Compound & Symmetry & Case & Functional & Remark & Density of states within about 0.2 eV of the Fermi energy [states/eV per atom] \\
\hline
tetragonal Hf$_{4}$ZrN$_{4}$ & I4/m & -1.5% biaxial strain in the (001) plane, other dimensions held & HSE06 & doubtful: the average over energy may be far from the value at the Fermi level itself, and can even change the other way & 0.355 \\
Nb3Au2 & I4/mmm & +1.5% uniaxial strain along [001] & vdW-DF2 & - & 0.735 \\